With r2SCAN, we obtain for Mg5YLa2 (#139) an average Bader charge of La of 0.63 e, an average Bader charge of Y of 0.84 e and an average Bader charge of Mg of -0.42 e.

Calculations on GeIrS3 (#11) with HSE06 yield a calculated E_g of 0.00 eV.

Calculations on Co2Sc6Sb (#71) with r2SCAN yield a N(E_F) with SOC of 0.62 per eV per atom.

Calculations on Sc2Hf5Zr4 (C2/m) with r2SCAN yield a real part ε_1 of the complex permittivity for 633 nm light of -6.1 and an imaginary part of the dielectric function at 633 nm of 16.

Calculations on AgAcTeSe (#166) with r2SCAN+rVV10 yield an ab-plane hole mass of 0.95 m_e and an effective hole mass along the crystallographic c axis of 1.9 m_e.

With r2SCAN shifted to the HSE06 gap, we obtain for Na2CuAsO7C (#11) a calculated optical absorption onset relative to E_g of 0.00 eV, a lowest photon energy with direct absorption coefficient α_dir ≥ 10 μm⁻¹ of 2.64 eV, a linear absorption coefficient (direct transitions, 589 nm) of 0.00 per μm and an ideal solar conversion efficiency of a 0.5 micron thick PV cell without phonon-assisted absorption of 12.9 %.

Calculations on MgCeS3 (#11) with r2SCAN shifted to the HSE06 gap yield a refractive index at 11° from [001] at a wavelength of 589 nm of 2.93, a RI at 589 nm (along b) of 3.41 and an index of refraction at 17° to the a-axis for a wavelength of 589 nm of 3.25.

With r2SCAN, we obtain for ordered AgTe0.5Se0.5S (#9) an average Bader charge of Ag of 0.42 e, an average Bader charge of Te of 1.07 e, an average Bader charge of Se of -0.54 e and an average Bader charge of S of -0.68 e.

Calculations on B6C (#166) with r2SCAN yield an absorption cross section per unit volume of a small sphere in water from 400 to 700 nm of 10 μm²/μm³ and an absorption cross section per unit volume of a small sphere in water from 700 to 1350 nm of 2.4 μm²/μm³.

With r2SCAN, we obtain for Zn3RuZr2 (#166) a worst-axis resistivity scaling figure of merit ρ_0 × λ of 13.9 ×10⁻¹⁶ Ω m² and a current spin polarisation P of -7 %.

Calculations on Ca3Sc2ZrAs6 (C2/m) with r2SCAN yield a formation energy per atom of -1.36 eV per atom.

With r2SCAN, we obtain for Pr6Fe13Cd (I4/mcm) a Cd site magnetic moment without 4f moments of 0.13 μ_B.

With r2SCAN, we obtain for PtEu2Si3 (#191) an electron occupation of the 3p subshell per silicon atom of 2.8 and a Si 3p-band center vs. E_F (occupied states) of -3.16 eV.

Calculations on NpSrO3 (#74) with HSE06 yield a calculated E_g of 3.45 eV.

Calculations on Ru2LaC2 (#70) with r2SCAN yield a volume per atom of 14.1 A^3/atom.

With r2SCAN, we obtain for ordered Ga0.6Al0.4 (#43) a volume per atom of 17.4 A^3/atom.

Calculations on BiAlPt2Zr2 (#122) with r2SCAN yield an E_hull of 0.0 meV per atom, an atomization energy per atom of 5.80 eV per atom, a ρ of 10.43 g cm⁻³ and a formation enthalpy with spin-orbit coupling of -1.006 eV per atom.

With r2SCAN shifted to the HSE06 gap, we obtain for Li4TeO5 (#2) a real part of the refractive index at 589 nm with the electric field 33° off the b axis of 1.79, an index of refraction at 37° to the a-axis for a wavelength of 589 nm of 1.81 and a refractive index at 41° from [001] at a wavelength of 589 nm of 1.82.

Calculations on MgRhPd6 (P4/mmm) with r2SCAN yield a lightness (L*) of 86, a color coordinate a* of 1, a CIELAB yellow-blue coordinate b* of 3 and a C* value in CIELAB color space of 3.

With r2SCAN, we obtain for InMg4Ba5 (#123) a D(E_F) of 0.77 per eV per atom.

With r2SCAN+rVV10, we obtain for C14H24CuN2O10S4 (#2) a formation energy per atom of -0.42 eV per atom.

Calculations on UKGeO5 (#15) with r2SCAN+U yield an absolute local spin moment on U including SOC of 0.83 μ_B.

With r2SCAN, we obtain for AlAg3Pd12 (#123) a ⟨V_Bader⟩(Pd) of 16.0 Å^3, a ⟨V_Bader⟩(Ag) of 14.9 Å^3 and a ⟨V_Bader⟩(Al) of 6.8 Å^3.

With HSE06, we obtain for T′-CuNd2O4 (remark: 4f levels left out) a calculated E_g of 2.34 eV.